DFT results

We ran DFT-PBE on orthorhombic IrCo5 [Amm2] ((100) biaxial strain, ε = -1%) and found that its computed band gap is 0.0 eV.